Calculated properties

rev-vdW-DF2 run on one iron atom on an unsupported 1H-phase TaS2 monolayer with one sulfur vacancy on the upper side, adatom site after deposition from below (remark: the spin state depends on the k-mesh) finished: Hirshfeld atomic spin moment, Fe = 2.14 Bohr magnetons, total magnetic moment = 2.56 Bohr magnetons
r2SCAN+rVV10 run on single Fe atom on unsupported single-vacancy (SV) graphene, one C removed and the 3 vacancy-edge atoms exchanged for N, at the site where it adsorbs (remark: the spin state depends on the k-mesh) finished: Hirshfeld atomic spin moment, Fe = 3.29 Bohr magnetons, total magnetic moment = 3 Bohr magnetons
r2SCAN+rVV10 run on one iron atom on an unsupported, defect-free monolayer of 1T-PtS2, at the site where it adsorbs (remark: the spin state depends on the k-mesh) finished: Hirshfeld atomic spin moment, Fe = 3.14 Bohr magnetons, total magnetic moment = 4 Bohr magnetons
r2SCAN+rVV10 run on one Fe atom on a free-standing octahedral (1T) ZrS2 monolayer missing one S atom from the upper face and a nearest S atom from the lower face, at the site where it adsorbs (remark: the spin state depends on the k-mesh) finished: Hirshfeld atomic spin moment, Fe = 2.50 Bohr magnetons, total magnetic moment = 0 Bohr magnetons